DFT results

Formula & Space group & Case & Functional & Remark & Result & expt. \\
\hline
layered Ruddlesden-Popper perovskite Sr3Zr2O7 & - & stress-free, space group Cmc21, the ideal Ruddlesden-Popper cell's axes a ≤ b, single domain at 0 K and fixed strain & DFT-LDA & not checked against measurements & dielectric constant along b between fields of ±1 MV/cm 29.1; induced polarization along b at 1 MV/cm (stiffer sense) 2.45 μC/cm²; W_st (1 MV/cm, E ∥ b, stiffer sense) 1.22 J/cm³; b-axis polarization induced by a 1 MV/cm field of the softer polarity 2.54 μC/cm²; dielectric energy density at 1 MV/cm applied in the more easily polarised sense of the b axis 1.27 J/cm³ & - \\
a-In-Ga-O (cation ratio In:Ga = 2:1) & - & O atom (neighbours Ga at 1.89 Å (which has 4 O), Ga at 1.93 Å (4 O), In at 2.17 Å (5 O), In at 2.56 Å (5 O); 1.69 Å from the defect) at an O vacancy (charge +2; the missing O was bonded to 3 In and 1 Ga; nearest metals In at 2.1 Å, Ga at 2.1 Å, In at 2.4 Å, In at 2.7 Å and Ga at 3.1 Å) & LAK on r²SCAN geometries & such values missed their lab check; a learned potential made the glass & NQCC C_Q for ¹⁷O 3.11 MHz; η (EFG) 0.35 & - \\
24-formula-unit anatase TiO2 cell containing 2 Al_Ti and 1 oxygen vacancy (V_O) & - & most stable of the configurations tested, unstressed P2/m structure, axes as in ideal anatase with a ≤ b & DFT-LDA & the same calculation in r2SCAN+rVV10 missed its lab check & frequency of the soft mode polarized along a 262 cm⁻¹; b-axis soft-mode frequency 248 cm⁻¹; frequency of the c-polarised soft phonon 350 cm⁻¹; soft-mode fraction of the ionic dielectric constant along a 0.16; relative weight of the soft mode in the phonon part of the permittivity (E ∥ b) 0.34; soft-mode fraction of the ionic dielectric constant along c 0.36 & - \\
the reaction cyclo[C(CH2CH3)(SiH)CHCHCHCH]* → (EtCp)* + SiH* on Ni/Si-terminated NiSi(111) & - & - & rev-vdW-DF2 & not checked against measurements; the surface itself rearranges & reaction energy with each species adsorbed separately -0.99 eV & - \\
Cl dopant at the O site of amorphous Ga-Zn-O with cation ratio Ga:Zn = 1:5 & - & parent site O, CN = 4: Ga (1.82 Å), Zn (1.94, 2.07, 2.11 Å) & HISS & a learned potential made the glass; not checked against measurements; one site in one model; the ion has left its site, so it's more like an interstitial near a neutral vacancy & E_CBM - E(1+/1−) 0.25 eV & - \\
the reaction Ti(N(CH3)2)2Cl* + AlH(CH3)2Cl* → TiH(N(CH3)2)2Cl* + Al(CH3)2Cl* on Al-terminated Al3Ti(110) & - & - & harmonic transition-state theory on RPBE//rev-vdW-DF2 & an adsorbate has partly split; only an estimate, as no saddle converged & log10 k_b (s⁻¹ per site, unit coverages) at 300 °C 6.0 & - \\
alpha-GeSe & - & W in an interstitial position & r²SCAN+rVV10 & this charge state isn't settled & closest tungsten–selenium distance, charge state +3 2.42 Å; closest tungsten–selenium distance, charge state +2 2.50 Å; closest tungsten–germanium distance, charge state +1 2.51 Å; closest tungsten–selenium distance, charge state -3 2.52 Å; closest tungsten–germanium distance, charge state -4 2.51 Å & - \\
initially bare Pt(111), after adsorbing 7.5 H per nm² & - & removal of one surface atom as PtH(g), 0.80 nm² cell & r²SCAN+rVV10 & not checked against measurements; an upper bound; r2SCAN+rVV10's magnetism here may be an artefact & energy required for removal at the least strongly held site found, any ligands being taken from the surface 6.32 eV & - \\
the reaction CH3O* → HCHO* + H* on Mo/Si-terminated tetragonal MoSi2(110) & - & - & harmonic transition-state theory on optB88-vdW//rev-vdW-DF2 & the same calculation in rev-vdW-DF2 missed its lab check on barriers & log10 of the rate constant of the forward reaction in s⁻¹ at 200 °C 1.1; log10 of the rate constant of the forward reaction in s⁻¹ at 300 °C 2.9; log10 of the rate constant of the forward reaction in s⁻¹ at 400 °C 4.2; log10 k_b (s⁻¹ per site, unit coverages) at 300 °C 3.4 & - \\
a-InGaZnO4 (cooling rate 3 K/ps) & - & O atom (bonded to 2 In and 1 Zn; 3.49 Å from the defect) at an O vacancy holding one H (charge -1; as H on metal; the missing O was bonded to 2 Ga and 2 Zn; nearest metals Zn at 1.3 Å, Zn at 1.6 Å, Ga at 2.3 Å, In at 2.8 Å and Ga at 3.2 Å) & r²SCAN & such values missed their lab check; a learned potential made the glass; it may ionize in a larger cell; metals trap two of the electrons, and in HSE06 such forms are almost never as stable as charge +1 & NQCC C_Q for ¹⁷O 6.33 MHz; η (EFG) 0.43 & - \\
clean AlN(10-10) slab & - & C atom (bonded to 2 H and C, and to N of the surface) of intact adsorbed C2H4, adsorbed at a surface density of 1.08 × 10¹⁴ per cm² & HSE06 ΔSCF on r²SCAN+rVV10 geometries & its lab check passed, but had no case like this & C 1s XPS binding energy referred to the vacuum level of the surface before adsorption and calibrated to a single measured peak 290.06 eV & - \\
bixbyite In2O3 & - & Cu substitutional on In, charge +1, spin 3/2, on the In site with 6 O at a mean 2.18 Å, about C1 symmetry, nucleus: Cu with 6 O at 1.99 to 2.08 Å, part of the defect and with the most spin & r²SCAN on HSE06 geometries & not checked against measurements; the ground state is unsure & nuclear quadrupole coupling constant e²qQ/h of ⁶³Cu 1.90 MHz & - \\
Al3Ni5 & Cmmm & native Al interstitial, with one Ni atom displaced from its lattice site, a < b & r²SCAN + dilute-defect thermodynamics & not checked against measurements; may not be converged with the cell's size; may depend on the cell's size & effective energy of formation of the defect at low temperature, stoichiometric crystal 4.17 eV & - \\
corundum (Al2O3) & - & C-vacancy pair (C(Al)–v(Al)), charge 0, spin 1, about C1 symmetry, nucleus: O with 3 Al at 1.87 to 1.99 Å, with the most spin & r²SCAN on HSE06 geometries & the ground state is unsure & ¹⁷O quadrupolar coupling constant C_Q -10.7 MHz; net spin within the atom's Voronoi cell 0.686 electrons & - \\
F-terminated β-Ga2O3(010) (11.6 F/nm²) & - & reaction Ga* + 3 F* + 2 CH3SH(g) → Ga vacancy + GaF(SCH3)2(g) + 2 HF(g) at a top Ga atom (originally bonded to 3 F and 2 O), in-plane supercell area: 1.37 nm2 & r²SCAN+rVV10 & this method missed its lab check on which materials etch; the surface is metastable, as it has a lower form & net reaction energy per atom removed 4.54 eV & - \\
N at the (10-13)[1-210] symmetric tilt grain boundary in hcp Ru & - & interstitial, 4.5 solute atoms per nm² & LAK + Landauer transport & the same calculation in r2SCAN missed its lab check on pure metals' clean boundaries; may not be converged & change in specific resistance relative to the clean grain boundary 0.139 fΩ m²; Sharvin-corrected specific resistance 0.458 fΩ m²; average probability of electron reflection 44.8 %; Landauer–Büttiker conductance per unit area 0.9771 ×10¹⁵ S/m² & - \\
substrate-free HfO2 film 6 cation layers thick, cut parallel to the (110) plane of the tetragonal P42/nmc crystal & - & ε_∥ = +1.5% (biaxial), both faces clean, symmetry constraints on, (hkl) in the 3.6 × 3.6 × 5.2 Å setting & LDA on r²SCAN+rVV10 geometries & not checked against measurements; keeps its phase only while its symmetry is held & surface energy σ (mean of both faces, relative to the equally strained crystal) 2.3 J/m2; relative energy (unstrained monoclinic P21/c bulk taken as zero) 809.9 meV per cation; absolute vacuum-level difference between the two surfaces 0.00 eV & - \\
wz-AlN with a cation-site Lu concentration of 8.33% & - & (0001)-oriented film at -2% epitaxial strain, biaxial, one Al44Lu4N48 special quasirandom structure, uniform switching through the hexagonal layered (h-BN-type) phase & HSE06 on r²SCAN+rVV10 geometries & - & calculated energy gap (at the transition state) 4.1 eV & - \\
Sn-doped polar orthorhombic (Pca2_1) ZrO2 with Sn on 6.25% of the cation sites and uncompensated vacancies on 3.12% of the O sites & - & stress-free, single Zr30Sn2O62 special quasirandom structure, collective polarization reversal through the Pbcm intermediate with oxygen crossing the cation planes & DFT-LDA & not checked against measurements & energy barrier to polarisation reversal, ΔE_b 112.0 meV per formula unit; end-point energy difference of the switching path (final minus initial) at fixed dopant arrangement 0.0 meV per formula unit; P_sp (half the switching charge along c) 65.0 μC/cm² & - \\
2H-WSe2 & P63/mmc & Al in an interstitial position & G0W0 from r²SCAN + r²SCAN+rVV10 relaxation energies & a lower state may be missing; not converged with the cell's size; not checked against measurements & E(2+/1+) - E_VBM 0.16 eV & - \\
polar orthorhombic (Pca21) ZrO2 with Gd on 3.12% of the cation sites and Ta on 3.12% of the cation sites & - & stress-free, one quasi-random Zr30GdTaO64 cell & HSE & not checked against measurements; 4f levels left out & calculated energy gap (counting any defect levels) 5.3 eV & - \\
amorphous InGaZnO_x (In/Ga/Zn molar ratio 2/1/1) & - & O atom (bonded to 1 In and 3 Zn; 3.12 Å from the defect) at an O vacancy (charge +2; the missing O was bonded to 2 In, 1 Ga and 1 Zn; nearest metals In at 2.1 Å, Zn at 2.4 Å, Ga at 2.4 Å, In at 2.7 Å and In at 3.5 Å) & HSE06 on r²SCAN geometries & such values missed their lab check; a learned potential made the glass; the structure isn't a minimum in HSE06 & NQCC C_Q for ¹⁷O -3.75 MHz & - \\
gas-phase reaction ZnBr2 + H2S → ZnBr(SH) + HBr & - & - & ωB97M(2)//PBE0-D3(BJ) & not checked against measurements; the saddle lies below the separated products; the barrier from the reactants' complex may be much higher & one-step activation enthalpy at 298 K relative to the separated reactants 48.3 kJ mol⁻¹ & - \\
ZrB2 & P6/mmm & V_Zr–H complex, nearest neighbors of H: 1 B & r²SCAN & - & minimum H-B distance 1.32 Å; distance from H to the nearest occupied ideal B lattice site 1.37 Å; shortest H–V_Zr distance 1.5 Å & - \\
solution-phase reaction H3PO4 + S(GeH3)(GeH2OH) → P(O)(OH)2(OGeH2OH) + SH(GeH3) (solvent: water) & - & 1 molar in pure water, molecules treated as undissociated, explicit solvent omitted & ωB97M-V/SMD//B3LYP-D4 & checked against only a few measurements & free-energy change ΔG from reactants to products at 25 °C 0.7 kJ mol⁻¹; electronic energy of reaction 0.9 kJ mol⁻¹ & - \\
PBr2⁻ + F dissociation channel of electron attachment to an isolated PFBr2 molecule & - & - & ωB97M-V//ωB97X-D3(BJ) & not checked against measurements & minimum energy thermochemically required for the reaction at 0 K 3.10 eV & - \\
beta-Si3N4 & P63/m & - & r²SCAN + Boltzmann transport (3- and 4-phonon and isotope scattering) & this method missed its lab check; this method makes the pure crystal's conductivity far too high & 300 K lattice thermal conductivity k_⊥c 141 W/mK; lattice contribution to the thermal conductivity in the c direction at 300 K 333 W/mK & thermal conductivity = 180 W/(m K) (β, along c, individual grain in sintered ceramic, thermoreflectance microscopy) \\
reaction AlCl2(AsH3)(g) + e⁻ → AlCl(AsH3)(g) + Cl⁻(g) & - & - & ωB97M-V//ωB97X-D3(BJ) & not checked against measurements & minimum energy thermochemically required for the reaction at 0 K -0.46 eV & - \\
Lu-doped tetragonal (P42/nmc) ZrO2 with Lu on 6.25% of cation sites and compensating vacancies on 1.56% of O sites & - & polar-phase (001) in-plane lattice, ε_∥ = -2%, this phase in its lowest-energy epitaxial orientation, single quasirandom Zr30Lu2O63 supercell & r²SCAN & not checked against measurements & shortest lattice parameter of the pseudocubic cell 4.981 Å; middle pseudocubic lattice parameter 5.143 Å; largest of the three pseudocubic cell lengths 5.183 Å & - \\
hydrogen interstitial (H_i) in a-In-Ga-Zn-O with In:Ga:Zn = 1:2:1 & - & sample #4 (171 atoms), Fermi level at the CBM, relative to ½H2 & HSE & a learned potential made the glass; not checked against measurements & formation energy of the energetically most favourable site, charge +1 -1.12 eV; formation energy at the energetically preferred site for net charge -1, taking only the hydride form for the -1 state 0.73 eV & - \\
bromellite (BeO) & - & Cr substitutional on Be, defect charge -1, spin magnetic moment 5 μ_B & r²SCAN & - & off-center displacement of Cr 0.09 Å & - \\
4H-SiC & - & Cl-H pair (Cl(C)–H(i)), 4H polytype, charge +1, C1 symmetry, local vibrational mode: the highest of 3, mainly a stretch of Si-H & PBEsol at r²SCAN's lattice & - & harmonic vibrational frequency 2186 cm⁻¹ & - \\